LaPd5P (space group No. 123), Se substituting for P (Se(P)), 1 in 4 by r²SCAN -> density of states within about 0.4 eV of the Fermi level 0.364 states/eV per atom
FeCoAl2 (space group No. 123) by PBEsol -> density of states within about 0.4 eV of the Fermi level 0.773 states/eV per atom, spin polarisation near the Fermi level -34.58 %, largest spin moment on one atom 0.524 μB
Sr5Tl3 (space group No. 69), neutral interstitial H (H(i)), 32-atom cell by r2SCAN+SOC -> density of states within about 0.4 eV of the Fermi level 0.878 states/eV per atom
ScGe2BiTe5 (space group No. 160), Al substituting for Ge (Al(Ge)) (site 1 of 2), 25% Al by MS-PBEl -> density of states within about 0.4 eV of the Fermi level 0.309 states/eV per atom
TiBi2 (space group No. 70) by OFR2 -> density of states within about 0.4 eV of the Fermi level 0.577 states/eV per atom
NiAuZn6 (space group No. 123), neutral missing Zn atom (v(Zn)) (next to 4 Ni and 8 Zn), 32-atom cell by r²SCAN -> density of states within about 0.4 eV of the Fermi level 0.277 states/eV per atom
RhPtPdSn (space group Pmmm), neutral Pd-on-Pt antisite, 32-atom cell by r2SCAN+SOC -> density of states within about 0.4 eV of the Fermi level 0.752 states/eV per atom
Sc8FeCu2 (space group No. 12) by r²SCAN -> density of states within about 0.4 eV of the Fermi level 0.700 states/eV per atom
La2Rh4GaSn3 (space group P-4m2), neutral Sn vacancy (5-fold site), 30-atom cell by PBEsol -> density of states within about 0.4 eV of the Fermi level 0.673 states/eV per atom
CuAl3 (space group No. 164), Si substituting for Al (Si(Al)) (site 3 of 7), 2.08% Si by r²SCAN -> density of states within about 0.4 eV of the Fermi level 0.334 states/eV per atom
TiAl3N4 (space group No. 139), neutral missing Al atom (v(Al)) (site 1 of 2), 40-atom cell by HSE06 -> density of states within about 0.4 eV of the Fermi level 0.161 states/eV per atom
MgZr2As2 (space group P4/mbm) by optB88-vdW -> density of states within about 0.4 eV of the Fermi level 0.540 states/eV per atom
Zr4C2NO (space group R-3m), neutral H interstitial, 32-atom cell by PBEsol -> density of states within about 0.4 eV of the Fermi level 0.298 states/eV per atom
Ga3Al2N2SbP2 (space group No. 8) by LDA -> density of states within about 0.4 eV of the Fermi level 0.103 states/eV per atom
InAlTe3 (space group No. 160), Ga substituting for Al (Ga(Al)), 1 in 7 by r2SCAN+rVV10 -> density of states within about 0.4 eV of the Fermi level 0.077 states/eV per atom
CaRuZn (space group No. 12), Sr substituting for Ca (Sr(Ca)), 1 in 12 by r²SCAN -> density of states within about 0.4 eV of the Fermi level 0.579 states/eV per atom
MgCdCu2O4 (space group No. 65) by HSE06 (remark: doubtful: a missing or small moment may come from starting with too little spin, or none) -> density of states within about 0.4 eV of the Fermi level 0.313 states/eV per atom
ScRuPb2O6 (space group No. 14) by LDA (remark: not the ground state) -> density of states within about 0.4 eV of the Fermi level 0.480 states/eV per atom, spin polarisation near the Fermi level 2.29 %, largest spin moment on one atom 0.858 μB
δ′-NbN (space group No. 194) by r²SCAN -> density of states within about 0.4 eV of the Fermi level 0.190 states/eV per atom
Ag9Ga2Sn (space group No. 123) by PBEsol (remark: doubtful) -> density of states within about 0.4 eV of the Fermi level 0.335 states/eV per atom
Zr4AsS5 (space group No. 12) by LDA -> density of states within about 0.4 eV of the Fermi level 0.435 states/eV per atom
YNiP (space group No. 194) by HSE06 -> density of states within about 0.4 eV of the Fermi level 0.289 states/eV per atom
La2Ru2GeSi (space group P4mm) by r²SCAN -> density of states within about 0.4 eV of the Fermi level 0.653 states/eV per atom
SnSb3 (space group No. 25), As substituting for Sb (As(Sb)) (next to 2 Sb and 4 Sn), 1 in 24 by HSEsol (remark: doubtful: the cells may differ in a second way, such as a distortion that only some of them made, so their differences needn't come from the stated change) -> density of states within about 0.4 eV of the Fermi level 0.393 states/eV per atom
Si11C (space group No. 115) by BEEF-vdW -> density of states within about 0.4 eV of the Fermi level 0.050 states/eV per atom
B2 PdCu (space group Pm-3m), Zr substituting for Pd, 1 in 16 by HSE12s -> density of states within about 0.4 eV of the Fermi level 0.207 states/eV per atom
Y5Co2Pt (space group No. 69), Ni substituting for Co (Ni(Co)), 1 in 8 by BLYP -> density of states within about 0.4 eV of the Fermi level 0.957 states/eV per atom
Ba3Ta4O12 (space group Im-3m), Nb substituting for Ta, 1 in 8 by r²SCAN -> density of states within about 0.4 eV of the Fermi level 0.178 states/eV per atom
B11 TiAu, Mo substituting for Ti (Mo(Ti)), 1 in 16 by r2SCAN+SOC -> density of states within about 0.4 eV of the Fermi level 0.558 states/eV per atom
Co6SiGe2 (space group No. 189), Sb substituting for Ge (Sb(Ge)), 1 in 6 by PBEsol -> density of states within about 0.4 eV of the Fermi level 1.246 states/eV per atom, spin polarisation near the Fermi level -54.35 %, net spin moment of the cell 15.34 μB, largest spin moment on one atom 0.959 μB
Ti3S (space group No. 63), P substituting for S (P(S)), 1 in 6 by N12 -> density of states within about 0.4 eV of the Fermi level 0.932 states/eV per atom
Y3AlN (space group Cmcm), neutral Y vacancy (15-fold site), 30-atom cell by PBEsol -> density of states within about 0.4 eV of the Fermi level 0.707 states/eV per atom